DFT results

Crystal, Space group, Case, Theory, Result
ScBN2, R3m, -, GGA-PBE, density 3.434 g/cc; mean nearest-neighbour (NN) spacing 1.710 Å; lattice parameter a 3.016 Å; cell length c 15.43 Å; mean bond length between the Sc site and its 4 nearest neighbours 2.029 Å
In3AlN4, Pc, "+2% biaxial strain in the (001) plane, other dimensions held", MACE-MPA-0 (machine-learned potential), strain energy per atom 10.56 meV per atom; ⟨σ∥⟩ (tension positive) 5.572 GPa
K₆TaNbO₁₆, "C2, no. 5", -3% (001) biaxial strain, GGA-PBE, strain energy per atom 5.964 meV per atom; ⟨σ∥⟩ (tension positive) -1.815 GPa
ordered AlP₀.₅As₀.₅, "Pmn2₁, no. 31", -, GFN1-xTB (tight binding), Debye temperature ΘD from the average sound velocity 391.4 K